Q: What does r²SCAN+rVV10 shifted to the HSE06 gap give for BaAg2Se2 (space group P-3m1)?
A: The calculated onset above band gap is 0.05 eV, the onset of direct absorption at 10 per μm is 2.86 eV, the direct absorption at 589 nm is 4.5 per μm and the efficiency of an ideal solar cell 0.5 μm thick by direct absorption is 28.1 %.

Task: estimate the r²SCAN shifted to the HSE06 gap result for Tm3InS6 (space group Pnnm) (remark: 4f levels left out).
Answer: calculated onset above band gap 0.66 eV, onset of direct absorption at 10 per μm 3.49 eV, direct absorption at 589 nm 0.17 per μm and efficiency of an ideal solar cell 0.5 μm thick by direct absorption 11.6 %

Q: What does r²SCAN+rVV10 shifted to the HSE06 gap give for C11H9Cl2NO5 (space group P-1)?
A: The calculated onset above band gap is 0.00 eV, the onset of direct absorption at 10 per μm is 2.40 eV, the direct absorption at 589 nm is 0.00 per μm and the efficiency of an ideal solar cell 0.5 μm thick by direct absorption is 10.5 %.

Q: What does r²SCAN+rVV10 shifted to the HSE06 gap give for Tl3LaTm2Te6 (space group C2/m) (remark: 4f levels left out)?
A: The calculated onset above band gap is 1.25 eV, the onset of direct absorption at 10 per μm is 2.86 eV, the direct absorption at 589 nm is 0.062 per μm and the efficiency of an ideal solar cell 0.5 μm thick by direct absorption is 6.3 %.